{"compound": "YAlN2", "space_group": "C2/m", "method": "PET-MAD-S 1.6 (machine-learned potential)", "volume [A^3/atom]": 11.7}